Simulation summary

At the DFT (r2SCAN) level, Al1 B2 Ti2 (P$\bar{6}$m2, no. 187) shows a r2SCAN square-wire resistivity ρ (w = 8 nm, T = 300 K) of 21.5 micro-ohm cm.
According to DFT (r2SCAN), Tb3ReB7 (Cmcm) has a r2SCAN square-wire resistivity ρ (w = 8 nm, T = 300 K) of 148.9 micro-ohm cm.
According to DFT (r2SCAN), 1T-palladium ditelluride has a r2SCAN square-wire resistivity ρ (w = 8 nm, T = 300 K) of 39.8 micro-ohm cm.
At the DFT (r2SCAN) level, Ir1 Si1 Y1 (Pnma, no. 62) shows a r2SCAN square-wire resistivity ρ (w = 8 nm, T = 300 K) of 56.5 micro-ohm cm.
According to DFT (r2SCAN), Ag15 Pd2 Sr2 (R$\bar{3}$m, no. 166) has a r2SCAN square-wire resistivity ρ (w = 8 nm, T = 300 K) of 22.0 micro-ohm cm.
According to DFT (r2SCAN), CaNi6Si4 (P-6m2) has a r2SCAN square-wire resistivity ρ (w = 8 nm, T = 300 K) of 26.1 micro-ohm cm.
According to DFT (r2SCAN), Al3 Hf2 Mo1 (R$\bar{3}$m, no. 166) has a r2SCAN square-wire resistivity ρ (w = 8 nm, T = 300 K) of 32.6 micro-ohm cm.
At the DFT (r2SCAN) level, Al1 C3 Hf4 (P6$_3$/mmc, no. 194) shows a r2SCAN square-wire resistivity ρ (w = 8 nm, T = 300 K) of 34.6 micro-ohm cm.
According to DFT (r2SCAN), Ga6 La2 Sr1 (P6/mmm, no. 191) has a r2SCAN square-wire resistivity ρ (w = 8 nm, T = 300 K) of 107.2 micro-ohm cm.
According to DFT (r2SCAN), Ba2 Cu1 Zn1 (P6$_3$/mmc, no. 194) has a r2SCAN square-wire resistivity ρ (w = 8 nm, T = 300 K) of 62.0 micro-ohm cm.
According to DFT (r2SCAN), Ni3 Sn7 (Im$\bar{3}$m, no. 229) has a r2SCAN square-wire resistivity ρ (w = 8 nm, T = 300 K) of 78.3 micro-ohm cm.
According to DFT (r2SCAN), C4 Hf1 Nb3 (C2/m, no. 12) has a r2SCAN square-wire resistivity ρ (w = 8 nm, T = 300 K) of 37.9 micro-ohm cm.